## bare W(110), reaction C6H6 → C6H5* + H* (by C-H scission), 1.13 nm² cell
r²SCAN+rVV10 results
Bader net atomic charge of the reacting W at the saddle point: 0.35 e
Bader net atomic charge of the reacting C at the saddle point: -0.46 e
Bader net atomic charge of the reacting H at the saddle point: -0.14 e